Crystal, Space group, System, Functional, net spin magnetization integrated over the cell [μB], Largest atomic spin magnetic moment [μB]
SrZrGeO₅, "C2/c, monoclinic", "Bi-on-Zr substitution, substitution level 1/4", r²SCAN+rVV10, 1, 0.204
ZrVO₄F, "C2/m, monoclinic", "neutral Zr on the vanadium site, supercell of 28 atoms", MS-B86bl, 1, 0.390
actinium oxide, "P3̄m1, trigonal", "N-on-O substitution (6-fold site), substitution level 1/27", r²SCAN+D3(BJ)-ATM, 1, 0.853
Mo₂VSe₂Te₄, "P3m1, trigonal", "Sb-on-Se substitution (site 1 of 2), substitution level 1/8", r²SCAN+rVV10, 5, 1.599